1. CuPt-ordered In₂AsSb (R3m), (112̄0) slab, 6.7 Å film: GGA-PBEsol average nearest-neighbor distance ⟨d_NN⟩ 2.682 Å, slab thickness d between the centres of the outermost atoms 5.194 Å, shortest interatomic contact 2.615 Å
2. ScAlN₂ (Cm), Fe substituting for Al (Fe_{Al}), under +1.5% of biaxial strain in the (10-10) plane ({211} on the underlying cubic axes), 1 in 9: GGA-PBEsol a-axis lattice constant 5.577 Å, b-axis length 3.298 Å, c 5.754 Å, average bond length at the dopant site (4 nearest neighbors) 1.995 Å, volume change per atom 0.226 %
3. zinc-blende aluminum arsenide (F4̄3m): revTPSS calculated band gap E_g 1.52 eV; vs experiment: band gap 2.16 eV (298 K)
4. NiAlF₅ (C2/m): HSEsol calculated energy of the lowest unoccupied state relative to the highest occupied state 5.681 eV, highest spin magnetic moment among all atomic sites 1.817 Bohr magnetons